DFT results

According to HSE06, a defect pair of Cu at an interstitial site and substitutional Ge in diamond cubic elemental silicon (Fd-3m) (charge 0, spin 1/2, about C2v symmetry, nucleus: Cu with 9 Si at 2.42 to 2.76 Å and 1 Ge at 2.79 Å, part of the defect and with the most spin) (remark: not checked against measurements; probably depends on the cell's size) has a nuclear quadrupole coupling constant e²qQ/h of ⁶³Cu of 1.05 MHz.
According to HSE06, Cu replacing Hf in hafnon (hafnium(IV) silicate) (charge -1, spin 1, about C2v symmetry, nucleus: Cu with 6 O at 1.99 to 2.18 Å, part of the defect and with the most spin) (remark: not checked against measurements) has a nuclear quadrupole coupling constant e²qQ/h of ⁶³Cu of -3.48 MHz and a nuclear quadrupole coupling asymmetry η of 0.89.